Calculations on MeOH adsorbed on α-cristobalite SiO2(101) with 2.4 OSiMe3 and 2.4 OH per nm² (adsorbed without dissociation, 0.61/nm²) with CCSD(T)-corrected RPA+rSE//r2SCAN+rVV10 (remark: not checked against measurements; one of several forms of this termination) yield a ΔE_ads (negative means binding) of -0.69 eV.
Calculations on CO on clean monoclinic HfO₂(001) (adsorbed without dissociation, 0.95/nm²) with r2SCAN+rVV10 (remark: the surface is metastable, as it has a lower form; a bond of the surface opens) yield a ΔE_ads (negative means binding) of -1.43 eV.
Calculations on acetone adsorbed on amorphous Al2O3 with 7.2 OH per nm² (coverage 0.90 per nm², intact) with RPBE-D3//r2SCAN+rVV10 (remark: not checked against measurements; one small patch, and a learned potential made the glass; the surface is metastable, as it has a lower form) yield a ΔE_ads (negative means binding) of -0.97 eV.
Calculations on CH₃ on Mo(110) precovered with 1.7 ethylbenzene molecules per nm² (1.75 nm² cell, PhEt: ethylbenzene) with rev-vdW-DF2 (remark: this method missed its lab check on clean surfaces; the search may have missed a lower arrangement of the layer) yield a binding energy to the surface (negative if bound) of -2.61 eV.
Calculations on EtOH adsorbed on hydroxylated β-Ga2O3(010), with 5.8 terminal OH and 5.8 bridging OH per nm² (coverage 0.73 per nm², intact) with r2SCAN+rVV10 (remark: not checked against measurements) yield a ΔE_ads (negative means binding) of -1.12 eV.
With r2SCAN+rVV10, we obtain for EtSH adsorbed on W(110), with half a layer of O in threefold hollows (2×1) (adsorbed without dissociation, 0.88/nm²) (remark: not checked against measurements; at best metastable, as a reacted form is lower in r2SCAN+rVV10) a ΔE_ads (negative means binding) of -1.26 eV.
With RPBE-D3//r2SCAN+rVV10, we obtain for Ru(EtCp)2 adsorbed on a free monolayer of WSe2 (adsorbed without dissociation, 0.66/nm²) (remark: not checked against measurements) a ΔE_ads (negative means binding) of -0.81 eV.
Calculations on H2S adsorbed on Cu(100), with half a layer of Cl in fourfold hollows (c(2×2)) (adsorbed without dissociation, 0.99/nm²) with vdW-DF2 (remark: not checked against measurements) yield a ΔE_ads (negative means binding) of -0.18 eV.
Calculations on GaCl3 adsorbed on β-Si3N4(0001) with 6.0 NH2 and 6.0 NH per nm² (coverage 0.67 per nm², intact) with RPBE-D3//r2SCAN+rVV10 (remark: not checked against measurements; counts from the monomer, though the vapour can be largely dimers) yield a ΔE_ads (negative means binding) of -1.90 eV.
With vdW-DF2, we obtain for Al(NMe2)3 adsorbed on bare Rh(111) (adsorbed without dissociation, 1.01/nm²) (remark: the same calculation in r2SCAN+rVV10 missed its lab check; counts from the monomer, though the vapour can be largely dimers) a ΔE_ads (negative means binding) of -1.98 eV.
With rev-vdW-DF2//r2SCAN+rVV10, we obtain for AlMeCl2 adsorbed on bare Si(100), with buckled dimers (p(2×2)) (adsorbed without dissociation, 0.85/nm²) (remark: the same calculation in r2SCAN+rVV10 missed its lab check; counts from the monomer, though the vapour can be largely dimers; at best metastable, as a reacted form is lower in r2SCAN+rVV10) a ΔE_ads (negative means binding) of -1.99 eV.
Calculations on the OH adsorption complex on an isolated two-dimensional MoS₂ single layer (adsorbed without dissociation, 0.72/nm²) with r2SCAN+rVV10 (remark: not checked against measurements) yield a ΔE_ads (negative means binding) of -0.51 eV.
With rev-vdW-DF2//r2SCAN+rVV10, we obtain for SiH₂Cl₂ adsorbed on an isolated graphene sheet (adsorbed without dissociation, 0.77/nm²) (remark: not checked against measurements) a ΔE_ads (negative means binding) of -0.32 eV.
Calculations on InMe3 adsorbed on GaN(0001), with NH2 on three in four of the top Ga atoms and NH3 on the rest (adsorbed without dissociation, 0.95/nm²) with RPBE-D3//r2SCAN+rVV10 (remark: not checked against measurements; the slab has an unscreened polarization field) yield a ΔE_ads (negative means binding) of -0.73 eV.
With HSE06-D3//r2SCAN+rVV10, we obtain for Si2H6 adsorbed on fluorinated monoclinic ZrO2(-111), with 18.0 F per nm² (coverage 0.75 per nm², intact) (remark: not checked against measurements; the surface is metastable, as it has a lower form) a ΔE_ads (negative means binding) of -0.56 eV.
With r2SCAN+rVV10, we obtain for SiI₄ on the Ru(0001) surface covered by one monolayer of H occupying fcc threefold hollows (adsorbed without dissociation, 0.99/nm²) (remark: not checked against measurements; at best metastable, as a reacted form is lower in r2SCAN+rVV10) a ΔE_ads (negative means binding) of -0.67 eV.
With RPBE//rev-vdW-DF2, we obtain for CH₃NCH₂ on the N/Ti-terminated (100) surface of TiN (remark: the same calculation in rev-vdW-DF2 missed its lab check) a binding energy to the surface (negative if bound) of -0.27 eV and an E_f [CH₄(g)/NH₃(g)/H₂(g) reference] of 3.04 eV.
Calculations on CH₃F on the Si-terminated (110) surface of Mo₃Si with rev-vdW-DF2 (remark: this method missed its lab check) yield a binding energy to the surface (negative if bound) of -0.30 eV and an E_f [CH₄(g)/HF(g)/H₂(g) reference] of 0.81 eV.
Calculations on HiPr-amd adsorbed on Al-terminated θ-CuAl2(001) (HiPr-amd: N,N'-diisopropylacetamidine) with r2SCAN+rVV10//rev-vdW-DF2 (remark: the same calculation in rev-vdW-DF2 missed its lab check) yield a binding energy to the surface (negative if bound) of -2.01 eV and an E_f [CH₄(g)/NH₃(g)/H₂(g) reference] of 5.59 eV.
With RPBE//rev-vdW-DF2, we obtain for CO on the (111) surface of iridium precovered with 9.7 oxygen atoms per nm² (supercell area of 1.03 nm²) (remark: the same calculation in rev-vdW-DF2 missed its lab check on clean surfaces; the layer rearranges into a higher form than its reference, and a lower one may exist; the search may have missed a lower arrangement of the layer) a binding energy to the surface (negative if bound) of -1.05 eV and a change in adsorption energy relative to the clean surface (positive = weaker binding) of 0.75 eV.
Calculations on InMe3 adsorbed on chlorinated rutile TiO2(110), with 2.6 terminal Cl and 2.6 bridging Cl per nm² (adsorbed without dissociation, 0.87/nm²) with rev-vdW-DF2//r2SCAN+rVV10 (remark: not checked against measurements; partly dissociated, with a bond stretched by over 18%; depends on the slab's thickness; at best metastable, as a reacted form is lower in r2SCAN+rVV10) yield a ΔE_ads (negative means binding) of -1.08 eV.
With rev-vdW-DF2, we obtain for SiH3OCH(CH3)2 adsorbed on Si-terminated C49-TiSi2(021) (axes a < c < b) (remark: this method missed its lab check) a binding energy to the surface (negative if bound) of -0.59 eV and a formation energy referenced to gas-phase CH₄, H₂O, SiH₄ and H₂ of 0.85 eV.
Calculations on cyclo[C(CHCH₃)CHCHCHCH] on the Si termination of IrSi(011) (axis setting b < a < c) with RPBE//rev-vdW-DF2 (remark: the same calculation in rev-vdW-DF2 missed its lab check) yield a binding energy to the surface (negative if bound) of -0.73 eV and an E_form using CH₄ gas and H₂ gas as references of 8.30 eV.
Calculations on tricarbonyl(1,3-cyclohexadiene)ruthenium adsorbed on Si0.5Ge0.5(100)-(2×1), with one H on each dimer atom (adsorbed without dissociation, 0.82/nm²) with r2SCAN+rVV10 (remark: not checked against measurements; one random arrangement of the alloy) yield a ΔE_ads (negative means binding) of -0.50 eV.
Calculations on SiHMe3 adsorbed on AlN(0001), with NH2 on three in four of the top Al atoms and NH3 on the rest (coverage 1.00 per nm², intact) with HSE06-D3//r2SCAN+rVV10 (remark: not checked against measurements; the slab has an unscreened polarization field) yield a ΔE_ads (negative means binding) of -0.39 eV.
With r2SCAN+rVV10//rev-vdW-DF2, we obtain for Al(N(CH3)2)2(EtCp) adsorbed on Al-terminated RuAl(100) (remark: the same calculation in rev-vdW-DF2 missed its lab check) a binding energy to the surface (negative if bound) of -3.27 eV and a ΔE_f [Al(s), CH₄(g), NH₃(g), H₂(g) reference] of 8.43 eV.
With r2SCAN+rVV10, we obtain for BCl₃ on C-type (bixbyite) In₂O₃(111) after fluorination to 3.4 bridging F per square nanometre (adsorbed without dissociation, 0.56/nm²) (remark: not checked against measurements) a ΔE_ads (negative means binding) of -2.27 eV.
With rev-vdW-DF2, we obtain for H₂O on the Co(0001) surface covered by one monolayer of H occupying fcc threefold hollows (adsorbed without dissociation, 1.19/nm²) (remark: not checked against measurements) a ΔE_ads (negative means binding) of -0.12 eV.
With r2SCAN+rVV10, we obtain for SiMe3(OEt) adsorbed on bare Cu2O(111) (adsorbed without dissociation, 0.81/nm²) (remark: not checked against measurements) a ΔE_ads (negative means binding) of -1.31 eV.